Calculations on CoC4O4·4H2O (C2/c) with r²SCAN+U+rVV10 yield a mean atomic spin moment of cobalt including its induced spin density of 3 μ_B.
Calculations on Cs2NaCoH6 (P-3m1) with r2SCAN yield an in-plane (ab) hole effective mass of 36 m_0.
Calculations on Cu2 In1 Ru1 Sc4 (R-3m) with r2SCAN yield a plasma frequency of 3.98 eV, a √⟨v_F²⟩ of 4.43 ×10⁵ m/s, a resistivity–mean free path product (ρλ) of 14.4 ×10⁻¹⁶ Ω m², a lowest Drude plasma frequency of 3.41 eV, a maximum Drude plasma frequency of 4.24 eV and an electrical resistivity times electron mean free path (ρ·λ) for transport along the best axis of 12.7 ×10⁻¹⁶ Ω m².
With r²SCAN+U+rVV10, we obtain for Fr2 I6 W1 (Fm-3m) an electron DOS mass mde of 3.2 m_0, an electron effective density of states (Nc) at 300 K of 1.4e+20 cm^-3, a splitting between the lowest CB and the next like-spin CB of 1.13 eV, a mh of 1.2 m_0, a hole DOS effective mass of 3.0 m_0 and a valence band effective density of states Nv at 300 K of 1.3e+20 cm^-3.
With r2SCAN, we obtain for Cu1 N2 Ni1 Sr2 (Pmmm) a bare Drude plasma energy of 3.02 eV, a minimum unscreened plasma energy over polarizations of 0.89 eV, an interband absorption onset energy of 0.45 eV, an αs (opaque sample) of 64 %, a luminous transmittance of a 10 nm thick film of 59 % and a width of the energy range where the principal components of Re ε differ in sign of 1.38 eV.
Calculations on BaMgSe2 (Cmcm) with r²SCAN+rVV10 (remark: elastically unstable) yield a mass density of 4.52 g cm⁻³.
With r2SCAN, we obtain for N6 Sc5 Ti1 (C2/m) (remark: metallic, and in good metals electrons carry most of the heat) a B/G of 1.27, a speed of sound (longitudinal) of 10.2 km/s, a speed of sound (transverse waves) of 6.29 km/s, a mean acoustic wave velocity of 6.94 km/s, a ΘD of 929 K and a κ_min of 2.6 W/(m K).
Calculations on Cl6 Hg1 Pb1 Tl2 (R3) with r²SCAN+rVV10 yield an electron DOS mass mde of 0.98 m_0, an electron effective density of states (Nc) at 300 K of 2.4e+19 cm^-3, a CB1–CB2 separation of 2.10 eV, a mh of 0.82 m_0, a hole DOS effective mass of 2.2 m_0 and a valence band effective density of states Nv at 300 K of 8.1e+19 cm^-3.